First-principles data

Th2ScP2ON (space group R3m) by hybrid DFT (HSE06) → calculated band gap 1.12 eV
Au2Hf2O5 (space group C2/m) by DFT (r2SCAN) → energy of formation -2.49 eV per atom
Al3VO7 (space group R3m), (02-21) surface by DFT (r2SCAN) (remark: may be polar) → surface energy 1.54 J/m²
HoMnPS (space group P-1) by r2SCAN+rVV10 → volume 20.1 Å³ per atom
Rb2SrCdI6 (space group I4/m) by r2SCAN+rVV10 → volume 43.7 Å³ per atom
phosphorus pentoxide (space group C2/m) by r2SCAN+rVV10 → shear modulus 24 GPa, Young's modulus 59 GPa [experiment: P2O5 (amorphous): shear modulus 12.1 GPa, Young's modulus 31.1 GPa]
YMnO2(BO3) (space group P-1) by r2SCAN+U → net moment 0.00 μB per atom
Sr2Al2HfO7(001) slab (space group P-42_1m) by DFT (r2SCAN) → surface energy 1.10 J/m²